Computed values

pristine (110) facet of rutile-type SnO2, Mo atom (in F5Mo; bonded to 5 F, and to O of the surface) of reacted MoF6 (split into F5Mo (on O and Sn) and F (on Sn)), coverage 0.78 per nm² / r2SCAN ΔSCF on r2SCAN+rVV10 geometries (remark: its lab check passed, but had no case like this; its calibration, in a metal, may not carry over; other products may be lower; less sure, as electrons probably drifted into a level that the hole pulls down; functionals disagree widely; less sure for a transition metal in a compound) / EB(Mo 3d5/2) (adsorbate-free surface E_vac = 0, calibrated to one experimental line): 240.63 eV
bare cubic TaN(100), distorted, Mo atom (bonded to O and 4 Cl, and to N and Ta of the surface) of intact adsorbed MoOCl4, coverage 0.65 per nm² / PBEsol ΔSCF on r2SCAN+rVV10 geometries (remark: its lab check passed, but had no case like this; the thin slab distorts; the surface is metastable, as it has a lower form; partly dissociated, with a bond stretched by over 18%; the slab is probably too thin, so it may be 0.4 eV off; its calibration, in a metal, may not carry over; at best metastable, as a reacted form is lower; less sure for a transition metal in a compound) / EB(Mo 3d5/2) (EF = 0, calibrated to one experimental line): 228.38 eV
p(2×1)-O/W(110) (0.5 ML, threefold hollow), Mo atom (in ClMoO2; bonded to 2 O and Cl, and to O and W of the surface) of the adsorbed product of the step MoO2Cl2 → MoO2Cl* + Cl*, coverage 0.88 per nm² / PBEsol ΔSCF on r2SCAN+rVV10 geometries (remark: its lab check passed, but had no case like this; its calibration, in a metal, may not carry over; the product may have lower forms; less sure for a transition metal in a compound) / EB(Mo 3d5/2) (EF = 0, calibrated to one experimental line): 229.32 eV
pristine Mo(110), surface Mo atom (bonded to 10 Mo, and to I of the adsorbate; level with the adsorbate-free surface's top heavy atom; one of 9 alike) beside reacted SiI4 (split into Si (on Mo) and 4 × I (on Mo)), coverage 0.89 per nm² / r2SCAN ΔSCF on r2SCAN+rVV10 geometries (remark: its lab check passed, but had no case like this; other products may be lower) / EB(Mo 3d5/2) (EF = 0, calibrated to one experimental line): 227.71 eV / Mo 3d5/2 core-level shift with respect to the substrate line: -0.19 eV / initial-state component of the Mo 3d5/2 binding energy shift with respect to the substrate line: -0.10 eV / Mo 3d5/2 final-state shift vs. the substrate line: -0.09 eV